Computed values

## uncovered AlN(10-10) surface, reaction Ti(NMe2)4 → Ti(NMe2)3* + NMe2* (dissociative adsorption), A = 0.93 nm² per surface cell
r2SCAN+rVV10 results
d(Ti-N) of the new bond, product: 2.05 Å
d(N-Al) of the new bond, product: 1.89 Å